compound; space group; system; theory; remark; result
In2O3 (Ia-3) with Se on 6.25% of the In sites (1.9×10²¹ cm⁻³); -; periodic array of neutral dopants, site beside 6 O, at the undoped r2SCAN lattice, site symmetry 1, no spin-orbit coupling; LAK on r2SCAN geometries; "not checked against measurements; another form is close in energy, and other methods may prefer it"; "theoretical mean energy of the second-lowest impurity band in the gap above the valence band edge 0.65 eV; theoretical lower edge of the second-lowest in-gap impurity band relative to the valence band maximum 0.39 eV; theoretical upper edge of the second-lowest dopant-induced band in the band gap above the valence-band maximum 0.71 eV; occupancy of the second-lowest band of impurity states in the forbidden gap 100 %; on-site Se contribution to the second-lowest impurity band in the forbidden gap 15 %; share on Se's neighbours of the second-lowest impurity band in the gap 66 %"
gaseous (CF3CO)2O; -; name: trifluoroacetic anhydride; G0W0@ωB97X-D3(BJ)//ωB97X-D3(BJ); -; "ionisation energy of occupied level 7, counted from the highest, degenerate levels grouped 16.2 eV; ionisation energy of occupied level 8, counted from the highest, degenerate levels grouped 16.8 eV; ionisation energy of occupied level 9, counted from the highest, degenerate levels grouped 16.9 eV; ionisation energy of occupied level 10, counted from the highest, degenerate levels grouped 17.7 eV; ionisation energy of occupied level 11, counted from the highest, degenerate levels grouped 17.8 eV; ionisation energy of occupied level 12, counted from the highest, degenerate levels grouped 18.0 eV"
amorphous oxide with a metal composition of In:Ga:Zn = 1:1:2; -; "O atom (bonded to 1 In, 1 Ga and 1 Zn; 2.73 Å from the defect) at an O vacancy (charge 0; the missing O was bonded to 1 Ga and 3 Zn; nearest metals Ga at 1.4 Å, Zn at 1.7 Å, Zn at 1.7 Å, Zn at 2.3 Å and Zn at 3.3 Å)"; DFT-r2SCAN; "such values missed their lab check; a learned potential made the glass"; "NQCC C_Q for ¹⁷O 4.38 MHz; asymmetry parameter of the nuclear quadrupole interaction 0.36"
nickel disilicide; No. 225; molybdenum atom occupying a nickel lattice site; RPBE on r2SCAN geometries; not checked against measurements; heat of solution of molybdenum (references: bulk Mo and bulk Ni) 1.60 eV
aqueous cleavage of the Si-H bond of SiH(CH3)2-H (a cluster model of hydrogen-rich SiC or SiCO) by F⁻; -; 1 M etchant, 3 more waters treated explicitly, associative channel; ωB97M-V/C-PCM//B3LYP-D4; this method missed its lab check; "Δ‡G at 25 °C (greatest increase from the reactants or any preceding local minimum) 97.2 kJ/mol; log10 of the Eyring rate constant per bond (s⁻¹) at 25 °C and 1 M etchant -4.2"
wurtzite ZnO; P63mc; Pt on Zn's site, net spin 2 μB at charge +2 and 1 μB at charge +1; DFT-r2SCAN; "the spin is unsure; the carrier changes its orbital on the way; from an extrapolated curve; such barriers missed their lab check, and real ones can be far lower"; Marcus-theory energy barrier to hole capture, initial charge +1 0.17 eV
Re_2/h-BN monolayer; -; unreacted with the surface; DFT-PBEsol; "the same calculation in r2SCAN+rVV10 missed its lab check; the flat form may be barely stable, or a saddle"; relative energy of the upright or heaped isomer with respect to the flat-lying isomer -0.36 eV
diffusion of the N vacancy along the Σ5 (001) twist grain boundary in rock-salt TiN; -; -; DFT-r2SCAN; not checked against measurements; "diffusion barrier along [310] 2.03 eV; diffusion barrier along [-130] 2.03 eV; lowest-direction migration energy relative to bulk -1.75 eV; migration barrier in the easiest direction minus the bulk's, plus the segregation energy -2.85 eV"
clean NiSi(010) surface (indexed in Pnma with b as the shortest axis); -; "surface Si atom (bonded to 4 Ni and Si, and to O of the adsorbate; level with the adsorbate-free surface's top heavy atom) beside intact adsorbed dicobalt hexacarbonyl tert-butylacetylene, adsorbate coverage of 0.44 per nm²"; r2SCAN+rVV10; "the thin slab distorts; the surface is metastable, as it has a lower form; partly dissociated, with a bond stretched by over 18%; a bond of the surface opens"; "smallest bond length d(Si–Ni) 2.24 angstrom; max. Si-Ni bond distance 2.35 angstrom; length of the Si–Si bond 2.59 angstrom; bond length between surface Si and adsorbate O 1.78 angstrom"
bare Mo(110); -; "C atom (in C5H4; bonded to H and 2 C, and to Mo of the surface; one of 2 alike) of the adsorbed product of the step C5H5* → C5H4* + H* (earlier: Cp is adsorbed alone), coverage 0.89 per nm²"; PBEsol ΔSCF on r2SCAN+rVV10 geometries; "not checked against measurements; the product may have lower forms"; core-level C 1s binding-energy shift (relative to C bonded to H and 2 C in gaseous CpH, C-C 1.35 to 1.46 Å, after adding the adsorbate-free surface's work function) -0.95 eV
A-lanthanum sesquioxide; -; complex of a germanium atom occupying a lanthanum lattice site and a germanium atom occupying a lanthanum lattice site, charge -1, spin 1/2, about C1 symmetry, nucleus: Ge with 3 O at 1.78 to 1.82 Å, part of the defect and with the most spin; r2SCAN on HSE06 geometries; this charge is never the stable one; "CQ(⁷³Ge) 15.0 MHz; atomic spin population (Voronoi partitioning) 0.491 electrons"
thermal ALD of CoSi2 on Si-terminated CoSi2(111) from Co(tmeda)Cl2, then SiH4, then H2; -; doses: 10 Pa for 2 s then 100 Pa for 10 s then 100 Pa for 10 s, with 5 s purges, tmeda: tetramethylethylenediamine; a mean-field microkinetic model on rev-vdW-DF2 (worse than guessing on published processes); "this model missed its lab check; growth from the precursor alone may be false; the precursor already loosens a ligand as it lands; the model has no sink for the precursor's carbon, so any that stays limits growth; some by-products' volatility is assumed; saturation is unsure, as dense layers rebuild the surface; self-limited growth; the amount may depend on the film's assumed reach"; "net Co growth per cycle at 400 °C 20 atoms/nm²; net Si growth per cycle at 400 °C 41 atoms/nm²"
clean Ir(111); -; "O atom (in O3Ru; bonded to Ru, and to Ir of the surface; one of 2 alike) of the adsorbed product of the step RuO4 → RuO3* + O*, adsorbate coverage of 0.98 per nm²"; r2SCAN ΔSCF on r2SCAN+rVV10 geometries; "its lab check passed, but had no case like this; the product may have lower forms"; binding energy of the O 1s photoemission line (zero at the Fermi level, calibrated using one measured line) 529.66 eV
carbon; No. 227; substitutional chromium, q = +1, 1 unpaired spin, defect density 1e20 cm⁻³, RTA at 300 K without phonon-carrier scattering; r2SCAN + T-matrix and Boltzmann transport; "this method missed its lab check on dopants that give free carriers; leaves out scattering by the defect's spin or reorientation; rough, as its electronic state depends on the k-points; sensitive to a small gap between the defect's levels"; "phonon frequency f_50 at 50% of the accumulated κph 9.2 THz; mean free path below which phonons carry 50% of the heat 170 nm"
4H-carborundum; No. 186; complex of a magnesium atom occupying a silicon lattice site and a fluorine atom occupying a carbon lattice site, 4H polytype, charge 0, spin 1/2, on the hexagonal site of C and the quasi-cubic site of Si, about C1 symmetry, nucleus: Si with 4 C at 1.88 to 1.89 Å, 2.92 Å from the atom with the most spin; r2SCAN on HSE06 geometries; this charge is never the stable one; atomic spin population (Voronoi partitioning) 0.021 electrons
wurtzite gallium mononitride; No. 186; complex of a missing nitrogen atom and a manganese atom occupying a gallium lattice site, charge +1, spin 2, about Cs symmetry, nucleus: Ga with 3 N at 1.93 to 1.95 Å, 3.26 Å from the atom with the most spin, mean of 2 alike; DFT-HSE06; the isotropic part lacks core polarization; "isotropic hyperfine parameter a(⁶⁹Ga) 14.0 MHz; dipolar hyperfine coupling T(⁶⁹Ga) (A∥ = A_iso + 2T) 1.27 MHz"
germanium-I; -; substitutional chromium, at the measured lattice, charge -1, spin 3/2, about C3v symmetry, nucleus: Ge with 4 Ge at 2.45 to 2.46 Å, 3.97 Å from the atom with the most spin, mean of 6 alike; DFT-HSE06; "may be spin-contaminated; sensitive to the k-mesh"; "atomic spin population (Voronoi partitioning) -0.018 electrons; Ns↑ − Ns↓ in the atom's PAW sphere 0.001 electrons; PAW-sphere p spin population of the atom -0.008 electrons; d contribution to the site's PAW-sphere spin magnetisation -0.002 electrons"
clean Au(111); -; ordered monolayer of the amine C10H6F17N (R-NH2 → RNH2*, R = 1H,1H,2H,2H-perfluorodecyl), packing density 2.29 molecules/nm², 1 per supercell; BEEF-vdW on rev-vdW-DF2 geometries; "this kind of calculation missed its lab check; such changes were mostly too negative; without the herringbone reconstruction"; work function change upon coating -0.87 eV
α-cristobalite SiO2(101) with 4.9 single silanols per nm²; -; "reaction O-V(NMe2)3* → O-V(NMe2)(NMeCH2)* + HNMe2 (hydrogen transfer between ligands; following O-H* + V(NMe2)4 → O-V(NMe2)3* + HNMe2; the grafted V is bonded to one O of the surface), 1.63 nm² cell"; RPBE//r2SCAN+rVV10; "not checked against measurements; the reference surface isn't in its lowest form"; "Ea (relative to the path's starting point) 1.77 eV; activation energy of the reverse reaction starting from the adsorbed products 0.76 eV; energetic span δE, max(Ej − Ei) with state j after state i, desorption included 1.77 eV"
hydroxylated α-Al2O3(0001), with 15.3 bridging OH per nm²; -; "band of the bend of CH bonded to two C and Ru (mixed with the skeletal bend at CH bonded to two C and Ru; the 5th highest in wavenumber of 7 such; 3 modes per cell) at the reacting site after the step Ru(chd)(CO)3 → Ru(chd)(CO)2* + CO (chd = 1,3-cyclohexadiene), 1.4 nm² cell"; rev-vdW-DF2; "not checked against measurements; the product may have lower forms"; per-cell infrared absorption intensity for light polarized normal to the surface 1.6 km/mol
indium gallium zinc oxide; No. 10; complex of a missing indium atom and a nitrogen atom occupying an oxygen lattice site, Ga and Zn ordered in rows, charge +1, C1 symmetry, atom: the defect's N, with 2 O as neighbours; DFT-r2SCAN; the defect has a further local mode, which wasn't calculated; angle between two N–O bonds at the central nitrogen atom 107 deg
β-Si3N4(10-10) with 4.5 NH2 and 4.5 NH per nm², after replacing 1.5 NH2 per nm² by Br; -; surface unit cell of 1.32 nm²; r2SCAN+rVV10; -; "average Bader charge on added Br atoms coordinated to 1 Si -0.75 e; average Br–Si distance for added Br with 1 bonded Si neighbours 2.292 angstrom"
amorphous indium gallium oxide with an atomic In:Ga ratio of 3:1; -; "In atom (bonded to 6 O; 3.49 Å from the defect) at interstitial H (charge +1; as a hydroxyl; nearest metals In at 2.5 Å, In at 2.7 Å, In at 2.9 Å, In at 3.2 Å and In at 3.3 Å)"; DFT-r2SCAN; "such values missed their lab check, which had only other elements; a learned potential made the glass"; "¹¹⁵In quadrupolar coupling constant C_Q 188 MHz; asymmetry parameter of the nuclear quadrupole interaction 0.78"
gaseous SrMe; -; name: methylstrontium; binary-encounter-Bethe (BEB) theory on G0W0 levels//ωB97X-D3(BJ); not checked against measurements; "total electron-impact ionization cross section Q_ion(8 eV) 1.88 Å²; total electron-impact ionization cross section Q_ion(10 eV) 3.42 Å²; total electron-impact ionization cross section Q_ion(12 eV) 4.55 Å²; total electron-impact ionization cross section Q_ion(15 eV) 6.26 Å²; total electron-impact ionization cross section Q_ion(20 eV) 8.07 Å²; total electron-impact ionization cross section Q_ion(30 eV) 9.71 Å²"
Al8SbAs7; No. 216; fluorine atom occupying an arsenic lattice site, ordered alloy, 24g site with 4-fold Al coordination, mean distance 2.47 Å, atoms exchanged with the pure elemental phases; r2SCAN with HSE06 band edges; not checked against measurements; "midgap formation energy -1.57 eV; favoured charge state with the Fermi energy at the middle of the band gap 0.00 e"
Zn_Ga substitutional defect near the Al2O3/GaN(0001) interface; -; interface 1 (Al2O3 on Ga-polar GaN(0001)), 3.4 Å into the GaN; DFT-HSE06; "one site in one model; shallow levels aren't counted"; "stable defect charge at EF − EV = 0, with EV that of GaN 0.00 e; q(EF = E_CBM), GaN -1 e"
gaseous As(CF3)3; -; name: tris(trifluoromethyl)arsine; G0W0@ωB97X-D3(BJ)//ωB97X-D3(BJ); not checked against measurements; "ionisation energy of occupied level 9, counted from the highest, degenerate levels grouped 20.8 eV; ionisation energy of occupied level 10, counted from the highest, degenerate levels grouped 22.5 eV; ionisation energy of occupied level 11, counted from the highest, degenerate levels grouped 24.0 eV; ionisation energy of occupied level 12, counted from the highest, degenerate levels grouped 24.8 eV; ionisation energy of occupied level 13, counted from the highest, degenerate levels grouped 38.7 eV"
Co diffusion along the Σ17 (410)[001] symmetric tilt grain boundary in fcc Cu; -; -; RPBE; the same calculation in r2SCAN missed its lab check; "energy penalty for substitutional occupancy by Co relative to its most stable state there 0.00 eV; energy of the Co_Cu–V_Cu pair relative to the most stable Co state there 0.35 eV; Co interstitial(cy) energy relative to the Co ground-state configuration there 0.24 eV"
the aqueous cleavage of the Si-As bond of SiF3-AsH2 (a cluster model of arsenic-doped silicon) by OH⁻; -; 3 further explicit waters, etchant at 1 mol/L, associative path; ωB97M-V/SMD//B3LYP-D4; "this method missed its lab check; no saddle was found, so a constrained structure stands in for it"; ΔE_elec of TS1 (Si–O formation, H transfer) vs. separated reactants -18.8 kJ/mol
wurtzite aluminium nitride; No. 186; chromium atom occupying an aluminum lattice site, charge +1, spin 1, about C3v symmetry, nucleus: Al with 4 N at 1.87 to 1.94 Å, 3.07 Å from the atom with the most spin, mean of 3 alike; r2SCAN on HSE06 geometries; the isotropic part lacks core polarization; "²⁷Al Fermi contact coupling A_iso 9.04 MHz; b(²⁷Al) = (A∥ − A_iso)/2 1.07 MHz"
α-Ga2O3; R-3c; W on Ga's site, charge +3, no free-carrier scattering, 1e20 defects/cm³; r2SCAN + T-matrix and Boltzmann transport; this method missed its lab check on dopants that give free carriers; "mean phonon-defect scattering rate τ⁻¹ at 1.5 THz from the mass perturbation VM alone 0.92 ns⁻¹; mean phonon-defect scattering rate τ⁻¹ at 2 THz from the mass perturbation VM alone 4.5 ns⁻¹; mean phonon-defect scattering rate τ⁻¹ at 3 THz from the mass perturbation VM alone 97 ns⁻¹; mean phonon-defect scattering rate τ⁻¹ at 4 THz from the mass perturbation VM alone 64 ns⁻¹; mean phonon-defect scattering rate τ⁻¹ at 6 THz from the mass perturbation VM alone 43 ns⁻¹; mean phonon-defect scattering rate τ⁻¹ at 8 THz from the mass perturbation VM alone 41 ns⁻¹"
complex of W_Mo and a nearby H adatom in unsupported monolayer 2H-MoTe2; -; -; dielectric-dependent range-separated hybrid r2SCAN; "the same atoms are lower as another defect; such values missed their lab check"; "(+/0) thermodynamic transition level above the valence band edge 1.13 eV; (+/0) thermodynamic transition level below the conduction band edge 0.77 eV; (+1/0) transition level referenced to vacuum -4.27 eV; (0/-) thermodynamic transition level above the valence band edge 1.49 eV; (0/-) thermodynamic transition level below the conduction band edge 0.41 eV; (0/-1) transition level referenced to vacuum -3.91 eV"